DFT results

HoHSe (space group P-6m2), (11-22) surface, ending in HoHSe over HoHSe by r2SCAN => outer atoms move out from slab middle (H) -0.06 Å, outer atoms move out from slab middle (Ho) -0.23 Å, outer atoms move out from slab middle (Se) 0.09 Å
cubic magnesium stannide, N atom occupying a Sn lattice site (N_{Sn}), at the chemical potential limit most favorable to the defect by r2SCAN with HSE06 band edges => formation energy with Fermi level at valence band top (charge +1) 2.81 eV, formation energy with Fermi level at valence band top (charge 0) 2.87 eV, formation energy with Fermi level at valence band top (charge -1) 3.19 eV
Ba2Mn2OSe2F2 (space group I4/mmm), (001) surface, terminated by half a layer of Se over Mn2O, from the bulk band edges by HSE06 => ionization energy 6.2 eV
half-Heusler YNiBi (space group F-43m), (111) surface, terminated by Bi over Ni and, on the other side, terminated by Y over Ni by r2SCAN => mean surface energy 1.47 J/m², mean tensile surface stress averaged over directions 1.4 N/m
calcium diselenite (CaSe2O5) (space group Pbca), Li interstitial defect (Li_{i}), at the chemical potential limit most favorable to the defect by r2SCAN with HSE06 band edges (remark: further charges may be stable) => formation energy with Fermi level at valence band top (charge +1) -0.95 eV
rhombohedral lanthanum aluminate, Sr atom occupying a La lattice site adjacent to a Si atom occupying an Al lattice site (Sr_{La}–Si_{Al}) by r2SCAN => binding energy (positive if they attract) (Si_Al(+1) + Sr_La(-1) → Si_Al–Sr_La(0)) 0.14 eV
HgIn4P4S (space group R3m), (11-20) surface, terminated by HgIn4P4S over HgIn4P4S, from the bulk band edges by r2SCAN+rVV10 => ionization energy 5.5 eV
monoclinic hafnium oxide (space group P21/c), Mg atom occupying a Hf lattice site adjacent to an In atom occupying a Hf lattice site (Mg_{Hf}–In_{Hf}) by r2SCAN (remark: the host may rearrange around In_Hf–Mg_Hf(0)) => transition level above valence band (0/-1) 0.36 eV
orthorhombic BiSbSe3 (space group Pnma), Se antisite on the Bi site (Se_{Bi}), at the chemical potential limit most favorable to the defect by r2SCAN+rVV10 with HSE06 band edges => formation energy with Fermi level in mid gap 0.59 eV
Zr4In2N (space group I41/amd), neutral Zr vacancy, site 8e at 0 0.25 0.79, Zr-rich by r2SCAN => unrelaxed formation energy 2.09 eV, change of net moment 0.0 μB
CaGe (space group Cmcm), (110) surface, terminated by Ca over Ge by r2SCAN => tensile surface stress averaged over directions 0.6 N/m
yttrium metaborate (YB3O6) (space group Ibam), interstitial O (O_{i}), at the chemical potential limit most favorable to the defect by r2SCAN with HSE06 band edges (remark: further charges may be stable) => formation energy with Fermi level in mid gap -0.15 eV